According to ωB97M-V/C-PCM//B3LYP-D4, the oxidation of the Ge–H bond in the germanium cluster model Ge(GeH₃)₂(OH)-H by HO₂⁻ in water (3 extra explicit waters, c(etchant) = 1 mol/L, oxidation in one step) (remark: this method missed its lab check; B3LYP-D4 and ωB97M-V disagree, so the saddle may be misplaced; probably too high, as this functional overestimates saddles with a long O-O bond; ωB97M-V's barriers for Ge and SiGe are far above those from measured etch rates) has a Gibbs energy barrier at 25 °C (largest rise from the reactants or any minimum reached first) of 133.5 kJ/mol and a log10 of the Eyring rate per bond in s⁻¹ (25 °C, 1 mol/L of etchant) of -10.6.
According to r2SCAN, H at a vacancy trap on the N sublattice of titanium aluminum nitride TiAlN₂ (space group I4₁/amd) (H next to 3 Ti and 3 Al, including the vacancy's formation, H taken from H2 gas, removed N referred to the pure element) (remark: not checked against measurements) has a solution energy (without zero-point energy) of 4.18 eV and a solution energy (with zero-point energy) of 4.21 eV.
According to HSE06 on r2SCAN+rVV10 geometries, P-doped 2H-MoS₂ (P63/mmc) with 2.08% of S sites substituted (7.7×10²⁰ cm⁻³) (bulk layered structure, periodically repeated neutral impurities, r2SCAN+rVV10 lattice of the pure host, spin-orbit coupling not included) (remark: not checked against measurements) has a Fermi level below the valence band edge of 0.392 eV and a Fermi level below the conduction band edge of 1.733 eV.
According to a collision-limit estimate on CCSD(T)//PBE0-D3(BJ), the gas-phase reaction Si(NMe2)3(SH) → Si(NMe2)3 + SH (remark: not checked against measurements) has a log10 of an upper bound on the high-pressure rate constant in s⁻¹ (200 °C) of -25.1, a log10 of an upper bound on the high-pressure rate constant in s⁻¹ (300 °C) of -17.5 and a log10 of an upper bound on the high-pressure rate constant in s⁻¹ (400 °C) of -12.2.
According to optB88-vdW//rev-vdW-DF2, the reaction Al(CH3CH(CH2)CH3)2(CH2CHCH2)* → Al(CH3CH(CH2)CH3)2* + CH2CHCH2* on Al/Co-terminated CoAl(110) (remark: this method puts whole depositions too far uphill; a bond is so stretched that an adsorbate may be little more than its pieces; the program warned about an electronic state) has a reaction energy (each species adsorbed separately) of -0.24 eV.
According to r2SCAN, an unsupported 0.66-nm-thick nanosheet with (100) faces, made of tantalum phosphide TaP (space group I4₁md) (thickness of 4 atomic planes) has a density of states at the Fermi level of 0.429 states/(eV atom).
At the ωB97M-V//ωB97X-D3(BJ) level, the gas-phase dissociative electron attachment e⁻ + MoCl4(NMe2) → MoCl3(NMe2)⁻ + Cl (remark: not checked against measurements; far from the other functionals) shows a thermochemical threshold energy at 0 K of -0.10 eV.
At the LAK + Boltzmann transport with a constant mean free path level, the lanthanum ruthenium silicide LaRuSi₃ (space group I4mm) (DFT-r2SCAN optimised crystal structure) (remark: not checked against measurements) shows a transverse orbital magnetoresistance Δρ/ρ (averaged over three axes, with field times mean free path at 100 T nm) of 0.52 %, a transverse orbital magnetoresistance Δρ/ρ (averaged over three axes, with field times mean free path at 1000 T nm) of 22 %, a longitudinal orbital magnetoresistance Δρ/ρ (averaged over three axes, with field times mean free path at 100 T nm) of 0.13 % and a longitudinal orbital magnetoresistance Δρ/ρ (averaged over three axes, with field times mean free path at 1000 T nm) of 4.7 %.